At the DFT-PBE level, L12 Pt3Ag(111) (9.1-Å-thick slab) shows a density of states within about 0.2 eV of the Fermi level of 0.847 states/eV per atom. At the DFT-PBEsol level, the (11-20) surface of Ge3Si in P3m1 (7.9 Å film, hydrogen-capped) shows an ionization energy of 4.69 eV.